Calculated properties

When YZrCo2 (P4/mmm) is calculated with DFT (r2SCAN), the density of states within about 0.2 eV of the Fermi energy is 0.440 states/eV per atom, the spin polarisation near the Fermi level is 46.91 % and the largest on-site spin moment is 1.234 Bohr magnetons.
We ran hybrid DFT (HSE06) on the (110) face of TiPtCuAl (F-43m) (t_film = 6.5 Å) and found that its density of states within about 0.2 eV of the Fermi energy is 0.421 states/eV per atom.